Computed values

formula; case; method; remark; ⁷¹Ga quadrupolar coupling constant C_Q [MHz]
low-density a-InGaZnO₄ model with ρ = 5.24 g·cm⁻³; "Ga atom (bonded to 4 O; 3.77 Å from the defect) at an O vacancy (charge +2; the missing O was bonded to 2 Ga and 1 Zn; nearest metals Ga at 1.8 Å, Ga at 2.0 Å, Zn at 2.3 Å, Zn at 3.0 Å and Zn at 3.7 Å)"; LAK on r²SCAN geometries; "such values missed their lab check; a learned potential made the glass; includes a lasting rearrangement of the glass"; -18.0